Computed values

1. stannite Cu2HgGeS4 (space group I-42m, No. 121): PBE0 theoretical widest gap in the density of states around EF 1.846 eV, theoretical energy separation between the highest filled and lowest empty states 1.846 eV [experimental value: Cu2HgGeS4 (high-temperature orthorhombic, Pmn21): band gap = 1.6 eV]